Simulation summary

Formula	System	Method	Remark	Result
OH-terminated α-cristobalite SiO2(101) bearing 4.9 single Si–OH groups per square nanometer	C atom (in a molecule with no bond to the surface; bonded to H, 2 C and Ir; C-C 1.43 Å, C-Ir 2.27 Å; one of 4 alike) of intact adsorbed (1,5-cyclooctadiene)(ethylcyclopentadienyl)iridium, coverage 0.61 per nm²	r2SCAN on r2SCAN+rVV10 geometries	-	Bader effective charge of carbon in the ground state -0.16 e; Bader charge of C with the core hole (hole charge included) -1.24 e; Bader electrons gained by the adsorbate upon core-hole creation (overestimates the charge transfer) 0.07; highest minus lowest initial-state C 1s core-level shift (CLS) among like atoms 0.16 eV
Si(100)-(2×1) with two F atoms per dimer, one at each end	C atom (in C4F5; bonded to 2 C and F) of reacted hexafluorobutadiene (split into C4F5 (on Si) and F (on Si)), coverage 0.85 per nm²	r2SCAN on r2SCAN+rVV10 geometries	other products may be lower	Bader effective charge of carbon in the ground state 0.65 e; Bader charge of C with the core hole (hole charge included) -0.52 e; Bader electrons gained by the adsorbate upon core-hole creation (overestimates the charge transfer) 0.18